Computed values

Task: estimate the MACE-MPA-0 (machine-learned potential) result for a substitutional Hg impurity at the Al site (Hg_{Al}) (4-fold site) in SnAl₅Ba₅ [No. 187] (on 1 of 20 sublattice sites).
Answer: energy of substitution -0.1 eV

Q: What does PBEsol+D3(BJ) give for a substitutional C impurity at the As site (C_{As}) in Cd₂Ge₂P₃As [No. 5] (on 1 of 4 sublattice sites) (remark: doubtful: it includes the strain energy of another functional's geometry)?
A: The energy of substitution is 2.7 eV.

Task: estimate the DFT-HSE06 result for Cl substituting for O (next to 2 In and 1 Ir) in IrInO4 [P21/c] (1 in 16).
Answer: energy of substitution 1.8 eV

Q: What does DFT-HSE06 give for a substitutional Pb impurity at the Cu site (Pb_{Cu}) in cuprous chromite (CuCrO₂) [No. 63] (on 1 of 8 sublattice sites) (remark: doubtful: it includes the strain energy of another functional's geometry)?
A: The energy of substitution is 2.3 eV.

Task: estimate the OFR2 result for Ga substituting for B in YB6 [Pm-3m] (1 in 24) (remark: doubtful: it includes the strain energy of another functional's geometry).
Answer: energy of substitution 3.2 eV

Q: What does DFT-PBEsol give for a substitutional Pd impurity at the Ir site (Pd_{Ir}) (13-fold site) in Ir₆Ti₂B [No. 123] (on 1 of 24 sublattice sites)?
A: The energy of substitution is 0.3 eV.

Q: What does DFT (LDA) give for a substitutional Ag impurity at the Zn site (Ag_{Zn}) in hexagonal zinc telluride [No. 186] (on 1 of 18 sublattice sites)?
A: The energy of substitution is 1.2 eV.

Task: estimate the DFT-r2SCAN result for Au substituting for Rh (site 2 of 3) in Sr2Rh4InAs3 [C222] (1 in 12).
Answer: energy of substitution 1.2 eV

Q: What does DFT-HSE06 give for a substitutional Au impurity at the Pd site (Au_{Pd}) in Al₃Pd₂PtZr₃ [No. 157] (on 1 of 6 sublattice sites)?
A: The energy of substitution is 0.5 eV.

Task: estimate the DFT-r2SCAN result for a substitutional Sc impurity at the Ca site (Sc_{Ca}) (9-fold site) in MgCa₂AsSb [No. 36] (on 1 of 12 sublattice sites).
Answer: energy of substitution 1.2 eV

Task: estimate the DFT-PBEsol result for a substitutional Ge impurity at the C site (Ge_{C}) (site 3 of 7) in TiNb₂Hf₄C₇ [No. 44] (on 1 of 14 sublattice sites).
Answer: energy of substitution 2.8 eV

Q: What does SevenNet-0 (machine-learned potential) give for a substitutional Sn impurity at the Ir site (Sn_{Ir}) in IrGe₄ [No. 152] (on 1 of 6 sublattice sites)?
A: The energy of substitution is 2.2 eV.

Task: estimate the DFT-r2SCAN result for a substitutional Fe impurity at the Ti site (Fe_{Ti}) in L12 Rh₃Ti (on 1 of 8 sublattice sites).
Answer: energy of substitution 2.4 eV

Task: estimate the DFT-PBEsol result for P substituting for N (site 1 of 4) in Sc7AlN8 [Pmmm] (1 in 16).
Answer: energy of substitution 3.1 eV

Task: estimate the SevenNet-0 (machine-learned potential) result for a substitutional Si impurity at the C site (Si_{C}) in tetragonal yttrium dicarbide (on 1 of 16 sublattice sites) (remark: doubtful: this method may have relaxed the cell to another structure than the given one).
Answer: energy of substitution 1.7 eV

Q: What does PET-OMat-S (machine-learned potential) give for a substitutional Hf impurity at the Zr site (Hf_{Zr}) (6-fold site) in Zr₃Sc₂C₄ [No. 12] (on 1 of 9 sublattice sites)?
A: The energy of substitution is -0.2 eV.